Simulation summary

When KPt2O4 (No. 88) is calculated with PBEsol, the computed band gap is 0.00 eV. We ran PBE on LaTaO3(TeO3) (No. 11) and found that its computed band gap is 3.25 eV. When Dy2O3 (No. 167) is calculated with HSE06 (remark: 4f levels left out), the computed band gap is 5.87 eV. When Dy2O3 (Ia-3) is measured, the band gap is 4.9 eV. We ran HSE06 on AgAuF4 (I4/mcm) and found that its computed band gap is 3.47 eV. When ZnTh2TiP2N8 (C2) is calculated with DD-r2SCANH with spin-orbit coupling, the computed band gap is 2.78 eV. When Tl2CdSnTe4 (No. 121) is calculated with r2SCAN+rVV10, the computed band gap is 0.54 eV. We ran HSE06 on Cs2ScInBr6 (No. 187) and found that its computed band gap is 2.30 eV. When corderoite (Hg3S2Cl2) (No. 199) is calculated with HSE06, the computed band gap is 3.14 eV. In the lab, it shows an optical gap of 3.2 eV. We ran r2SCAN on Sr2Ni3Pt6B6 (No. 191) and found that its computed band gap is 0.00 eV. When Ni2In-type Rb2S (P63/mmc) is calculated with DD-RSH-CAM with spin-orbit coupling, the computed band gap is 4.25 eV. When Ga3IrSe3 (No. 8) is calculated with r2SCAN+rVV10, the computed band gap is 1.41 eV. We ran HSE06 on baddeleyite-type ScOF and found that its computed band gap is 6.41 eV. When Li5BiI4 (No. 12) is calculated with r2SCAN+D4, the computed band gap is 1.12 eV. We ran HSE06 on Bi2MoO5I2 (No. 38) and found that its computed band gap is 1.68 eV. We ran HSE06 on Cs2SnSe3 (No. 12) and found that its computed band gap is 2.78 eV. When NaCu3Te2 (No. 166) is calculated with HSE06, the computed band gap is 1.14 eV.